Task: estimate the r²SCAN+D3(BJ)-ATM+SOC result for neutral antisite scandium on the gallium sublattice in ScPt2Zn2Ga2 in R-3m (28-atom cell, chemical potentials of the pure elements) (remark: doubtful: it includes the strain energy of another functional's geometry).
Answer: E_f -1.0 eV

Task: estimate the r²SCAN+SOC result for neutral antisite silver on the hafnium sublattice in HfAg3S4 in P-43m (32-atom cell, chemical potentials of the pure elements) (remark: doubtful: it includes the strain energy of another functional's geometry).
Answer: E_f 7.1 eV

Task: estimate the r2SCAN meta-GGA result for neutral antisite platinum on the vanadium sublattice in V2Fe3Pt3 in Pmmm (32-atom cell, chemical potentials of the pure elements) (remark: doubtful).
Answer: E_f 0.6 eV

Task: estimate the MACE-MPA-0 (machine-learned potential) result for a neutral Ag vacancy in Mo4Pt3Ag in Cmm2 (32-atom cell, from the pure elements).
Answer: E_f 0.9 eV

Q: What does HSE06 hybrid DFT give for a neutral La vacancy (20-fold site) in Mg2La3Al7 in R-3m (48-atom cell, from the pure elements) (remark: doubtful: it includes the strain energy of another functional's geometry)?
A: The E_f is 2.3 eV.

Q: What does DFT (PBEsol) give for a neutral Li interstitial in Ge2Si3 in I41 (40-atom cell, Ge-rich)?
A: The E_f is 0.1 eV.

Q: What does DFT (PBEsol) give for a neutral gallium vacancy (site 2 of 4) in Ga4N3P in R3m (32-atom cell, chemical potentials of the pure elements)?
A: The E_f is 4.5 eV.

Task: estimate the r2SCAN meta-GGA result for a neutral Ni vacancy (site 3 of 3) in Y4Ni3Bi8 in P-4m2 (30-atom cell, from the pure elements).
Answer: E_f 0.4 eV

Q: What does rev-vdW-DF2 give for a neutral carbon vacancy (next to 4 Al) in Al4Ta2C5 in C2/m (33-atom cell, chemical potentials of the pure elements) (remark: doubtful: it includes the strain energy of another functional's geometry)?
A: The E_f is 1.3 eV.

Task: estimate the r2SCAN meta-GGA result for neutral antisite copper on the silver sublattice (site 2 of 2) in Au12Ag3Cu in P4/mmm (32-atom cell, chemical potentials of the pure elements).
Answer: E_f 0.2 eV

Task: estimate the DFT (PBEsol) result for a neutral germanium vacancy (next to 3 Ni and 6 Ta) in TaNiGe in P-62m (27-atom cell, chemical potentials of the pure elements).
Answer: E_f 2.4 eV

Task: estimate the rVV10 result for a neutral Hf vacancy in HfSnS4 in C2/m (36-atom cell, from the pure elements).
Answer: E_f 6.7 eV